First-principles data

double perovskite Ca2ScSbO6, (010) face, terminated by 2 O over Ca, from the bulk band edges
functional: DFT-r2SCAN
CBM depth below vacuum: 2.5 eV